Simulation summary

| Formula | Symmetry | System | Method | Remark | Conduction-band effective mass [m0] |
|---|---|---|---|---|---|
| PbLa$_2$TiO$_6$ | R$\bar{3}$, No. 148 | - | DFT-LDA | doubtful | 3.33 |
| NiI$_2$ | - | free-standing 2D crystal | DFT (PBE) | doubtful | 0.96 |
| MgZnO$_2$ | P3m1, No. 156 | uniaxial strain ∥ [11$\bar{2}$0]: -2.25% | DFT (PBE) | - | 0.27 |
| Zn$_2$TiSnO$_6$ | R3, No. 146 | +1.5% strain along [0001], no Poisson relaxation | vdW-DF2 | - | 1.25 |
| ordered In0.5Ga0.5AlO3 | Cm, no. 8 | +1% equibiaxial strain in (001) | DFT-LDA | - | 0.30 |
| Zr$_3$Ge$_3$N$_8$ | C2, No. 5 | - | r2SCAN meta-GGA | - | 0.70 |
| ideal beta-cristobalite GeO$_2$ | - | at 1.5 gigapascals | GLLB-SC | - | 0.36 |
| GaAlO$_3$ | Cm, No. 8 | +1.2% [001]/[010] shear strain | DFT-LDA | - | 0.30 |
| Al$_2$SeS | P$\bar{6}$m2, No. 187 | - | PBE+D3(BJ) | - | 0.81 |
| Ga$_6$Se$_5$S | - | free-standing 2D crystal | DFT (PBE) | - | 0.17 |
| antifluorite Be$_2$C | - | uniaxial strain ∥ [111]: -1.5% | TPSS | - | 0.29 |
| Sn$_6$SiO$_8$ | P6$_3$mc, No. 186 | -2.4% equibiaxial strain in (0001) | mBJ | - | 0.37 |
| Rb$_2$Pd$_3$S$_4$ | Fddd, No. 70 | - | LAK | - | 1.04 |
| WTeO6 | P4mm | - | r2SCAN meta-GGA | - | 0.31 |
| InGaB2N4 | Pm | - | DFT (PBEsol) | - | 0.26 |
| YTaO$_4$ | Pmn2$_1$, No. 31 | - | r2SCAN meta-GGA | doubtful: the result may have an error that comes from the set-up or the analysis | 0.81 |
| ScYSi$_2$O$_7$ | C2, No. 5 | using the ScInSi$_2$O$_7$ cell parameters | DFT (PBEsol) | - | 1.93 |
| HfZrGe$_2$O$_8$ | I$\bar{4}$, No. 82 | - | r2SCAN meta-GGA | - | 0.92 |
| HfZrO4 | R-3m | - | DFT (PBE) | - | 0.84 |
| Cs$_2$Sn$_2$Cl$_3$Br$_3$ | Pmm2, No. 25 | -2.4% equibiaxial strain in (001) | MS2 | - | 0.19 |
| Li$_2$BiNbO$_6$ | R3, No. 146 | - | DFT (PBE) | - | 0.80 |
| CdZn$_3$O$_4$ | Amm2, No. 38 | - | vdW-DF2 | - | 0.09 |
| CdMg$_3$O$_4$ | Cm, No. 8 | - | DFT (PBE) | - | 0.29 |
| InAlO$_3$ | R$\bar{3}$c, No. 167 | - | optB86b-vdW | - | 0.29 |